[r2SCAN+rVV10] a shorted capacitor of polar (Pca21) Hf0.5Zr0.5O2 (001) between Mo(110) electrodes, 6 cation planes thick, ordered alloy, bcc Mo strained to fit the film, abrupt single-domain model, polarization counted from cubic fluorite, planes counted from the interface that the polarization points away from (remark: not checked against measurements): density of states at the Fermi level in cation plane 1 = 0.098 per eV per cation, density of states at the Fermi level in cation plane 2 = 0.0058 per eV per cation, density of states at the Fermi level in cation plane 3 = 0.00037 per eV per cation, density of states at the Fermi level in cation plane 4 = 0.00070 per eV per cation, density of states at the Fermi level in cation plane 5 = 0.0085 per eV per cation, density of states at the Fermi level in cation plane 6 = 0.17 per eV per cation
[transition-state theory on optB88-vdW//r2SCAN+rVV10] clean copper (111) surface, reaction [C4H9O3P]H* + RuCp2 → [C4H9O3P]Ru(C5H5)* + CpH (RuCp2 = bis(cyclopentadienyl)ruthenium) at a full inhibitor layer of butylphosphonic acid (bound by BuPO3H2 → PC4H10O3* + ½ H2; 5.4 per nm²), less one molecule per cell,, 10 Pa gas pressure, 1.48 nm² cell (remark: not checked against measurements; the reference layer relaxed to a lower form; with estimated vibrations): Arrhenius activation energy of desorption of the gaseous product (250 °C) = 1.51 eV, log10 of the rate constant of desorption of the gaseous product in s⁻¹ (250 °C) = 1.9
[RPBE//r2SCAN+rVV10] amorphous SiO2 film surface carrying 4.1 fluorine atoms per nm², reaction Si* + F* + SiCl4(g) → SiCl* + SiFCl3(g) at a top Si atom (originally bonded to 3 O and 1 F), surface unit cell of 1.45 nm² (remark: not checked against measurements; one patch of a glass that a learned potential made): reaction energy of the ligand's uptake = 0.06 eV
[r2SCAN ΔSCF on r2SCAN+rVV10 geometries] (2×2)-O_hcp/Ru(0001) at θ_O = 0.25, surface Ru atom (bonded to H and 9 Ru; 1.2 Å below the adsorbate-free surface's top heavy atom; one of 2 alike) beside intact adsorbed Ta(NMe2)5, adsorbate coverage of 0.99 per nm² (remark: its lab check passed, but had no case like this): core-level Ru 3d5/2 binding energy (from the Fermi level, calibrated to one measured line) = 279.56 eV, core-level Ru 3d5/2 binding-energy shift (relative to the substrate's own line) = -0.44 eV, initial-state part of the Ru 3d5/2 shift (relative to the substrate's own line) = -0.42 eV, final-state (screening) part of the Ru 3d5/2 shift (relative to the substrate's own line) = -0.02 eV